Calculated properties

CuNb5B3 [P-1] by DFT-r2SCAN -> theoretical density 7.97 g/cm³, ΔE vs. competing phases 51 meV per atom, cohesive energy 6.62 eV/atom, total DOS at the Fermi energy 0.40 per eV per atom